* cubic ScZrRuPt (F4̄3m, cubic), (001)-plane biaxial strain: +2%, cell clamped out of plane: SOGGA lowest optical phonon frequency at Γ (imaginary shown as negative) 101.8 cm⁻¹
* 1T-Sc₂CCl₂ (P3̄m1, trigonal): LDA lowest optical phonon frequency at Γ (imaginary shown as negative) 133.3 cm⁻¹